First-principles data

Co2CrTe6 [R3] by DFT (r2SCAN) -> density of states at the Fermi level with spin-orbit coupling 0.64 per eV per atom
ScAg2Au [No. 119] by DFT (r2SCAN) -> density of states at the Fermi level with spin-orbit coupling 0.44 per eV per atom